DFT results

## Al₅P₃As₂ [R3m]
HSEsol results
calculated smallest direct gap: 2.868 eV

## BaPbZr2O6 [Pmm2]
GGA-PBEsol results
density: 7.093 g/cm³
mean distance to the nearest neighbour: 2.169 Å
lattice constant a: 4.160 Å
lattice constant b: 5.896 Å
lattice constant c: 5.946 Å
mean distance from the Ba site to its 5 nearest neighbours: 2.870 Å

## WTiO₄ (tungsten titanium oxide) [P2₁/c]
PET-OMat-S (machine-learned potential) results
volume: 12 Å³/atom

## Fe₂Co₂PtNi intermetallic [Amm2], (010) in-plane biaxial strain of -1.2%
PET-OMat-S (machine-learned potential) results
energy relative to the unstrained cell: 2.176 meV/atom
mean in-plane stress, positive in tension: -2.641 GPa

## strontium hexaboride (SrB₆) [Pm-3m], keeping the LaB₆ lattice
GGA-PBEsol results
lowest optical phonon at the zone centre (negative if imaginary): 173.8 cm⁻¹

## HfZr₂VO₈ (hafnium zirconium vanadium oxide) [Amm2]
WC results
density of states within about 0.4 eV of the Fermi level: 0.177 states/eV per atom
spin polarisation near the Fermi level: 99.82 %
largest spin moment on one atom: 1.009 μB

## CdAs2O6 [P-31m]
HSE06@PBE results
calculated band gap: 3.6 eV

## Nb5N6 [P63/mcm]
optB88-vdW results
remark: doubtful
density of states within about 0.4 eV of the Fermi level: 0.289 states/eV per atom

## Hf₃NbN₄ (hafnium niobium nitride) [Pm-3m], keeping the Ti₃NbN₄ lattice
SevenNet-l3i5 (machine-learned potential) results
longitudinal speed of sound in a polycrystal: 6.865 km/s
transverse speed of sound in a polycrystal: 3.110 km/s
elastic Debye temperature: 484.4 K

## Mg₃Zn₂O₅ (magnesium zinc oxide) [R-3m]
MACE-MPA-0 (machine-learned potential) results
elastic constant C44: 65.18 GPa

## Al₃InAs₄ (aluminum indium arsenide) [P-43m]
LDA results
remark: without LO-TO splitting
highest zone-center phonon frequency: 368 cm-1

## Ag2Pb [Fm-3m]
GGA-PBE results
mean Fermi velocity: 9.783 10⁵ m/s